Simulation summary

Calculations on C16H13BrOS (Cc) with r²SCAN+rVV10 yield an avg. Bader vol. (C) of 10.5 Å^3, an avg. Bader vol. (H) of 6.1 Å^3, an avg. Bader vol. (O) of 19.2 Å^3, an avg. Bader vol. (S) of 26.8 Å^3 and an avg. Bader vol. (Br) of 37.9 Å^3.
Calculations on TiPd5P (P4/mmm) with r²SCAN yield an avg. Bader vol. (Ti) of 9.7 Å^3, an avg. Bader vol. (Pd) of 16.4 Å^3 and an avg. Bader vol. (P) of 12.8 Å^3.
Calculations on C18H14ClNO3 (P21) with r²SCAN+rVV10 yield an avg. Bader vol. (C) of 9.5 Å^3, an avg. Bader vol. (H) of 6.5 Å^3, an avg. Bader vol. (O) of 16.9 Å^3, an avg. Bader vol. (N) of 12.2 Å^3 and an avg. Bader vol. (Cl) of 29.4 Å^3.
With r²SCAN, we obtain for CsCdP3O9 (Pnma) an avg. Bader vol. (Cs) of 34.9 Å^3, an avg. Bader vol. (Cd) of 14.4 Å^3, an avg. Bader vol. (P) of 3.0 Å^3 and an avg. Bader vol. (O) of 17.1 Å^3.
With r²SCAN+rVV10, we obtain for Al2Te5 (C2/m) an avg. Bader vol. (Al) of 8.5 Å^3 and an avg. Bader vol. (Te) of 42.1 Å^3.
Calculations on Tl2CaMgBr6 (R-3) with r²SCAN+rVV10 yield an avg. Bader vol. (Tl) of 33.3 Å^3, an avg. Bader vol. (Ca) of 13.4 Å^3, an avg. Bader vol. (Mg) of 5.8 Å^3 and an avg. Bader vol. (Br) of 37.5 Å^3.
With r²SCAN+rVV10, we obtain for C15H10Cl2O (P-1) an avg. Bader vol. (C) of 10.3 Å^3, an avg. Bader vol. (H) of 6.0 Å^3, an avg. Bader vol. (O) of 18.2 Å^3 and an avg. Bader vol. (Cl) of 30.6 Å^3.
With r²SCAN, we obtain for TiV2Sb (Ama2) an avg. Bader vol. (Ti) of 11.4 Å^3, an avg. Bader vol. (V) of 13.6 Å^3 and an avg. Bader vol. (Sb) of 24.7 Å^3.
Calculations on MgAg7Zn2Sb2 (Cmmm) with r²SCAN yield an avg. Bader vol. (Mg) of 6.2 Å^3, an avg. Bader vol. (Ag) of 20.1 Å^3, an avg. Bader vol. (Zn) of 14.8 Å^3 and an avg. Bader vol. (Sb) of 24.9 Å^3.
With r²SCAN+rVV10, we obtain for Sn2SbTe4 (Cmmm) an avg. Bader vol. (Sn) of 24.0 Å^3, an avg. Bader vol. (Sb) of 25.4 Å^3 and an avg. Bader vol. (Te) of 39.4 Å^3.
Calculations on RbH2SI (Pmma) with r²SCAN+rVV10 yield an avg. Bader vol. (Rb) of 30.2 Å^3, an avg. Bader vol. (H) of 6.8 Å^3, an avg. Bader vol. (S) of 34.1 Å^3 and an avg. Bader vol. (I) of 57.0 Å^3.
Calculations on Sc4Np4O11 (Pm) with r²SCAN+U yield an avg. Bader vol. (Sc) of 9.2 Å^3, an avg. Bader vol. (Np) of 19.5 Å^3 and an avg. Bader vol. (O) of 12.9 Å^3.
With r²SCAN, we obtain for Ba2Pd6BP (R-3m) an avg. Bader vol. (Ba) of 23.7 Å^3, an avg. Bader vol. (Pd) of 19.4 Å^3, an avg. Bader vol. (B) of 7.6 Å^3 and an avg. Bader vol. (P) of 18.6 Å^3.
Calculations on C8H15N3S (P-1) with r²SCAN+rVV10 yield an avg. Bader vol. (C) of 8.1 Å^3, an avg. Bader vol. (H) of 6.0 Å^3, an avg. Bader vol. (N) of 14.5 Å^3 and an avg. Bader vol. (S) of 29.9 Å^3.
With r²SCAN, we obtain for FeRh2Zn (P4/mmm) an avg. Bader vol. (Fe) of 10.1 Å^3, an avg. Bader vol. (Rh) of 16.2 Å^3 and an avg. Bader vol. (Zn) of 10.4 Å^3.
Calculations on Y5Bi (Cmmm) with r²SCAN yield an avg. Bader vol. (Y) of 26.7 Å^3 and an avg. Bader vol. (Bi) of 47.0 Å^3.